Formula  Symmetry  Functional  Density of states within about 0.2 eV of the Fermi energy [states/eV per atom]
Ir₅Ru₄  I4/mmm, no. 139  PBEsol+SOC  0.896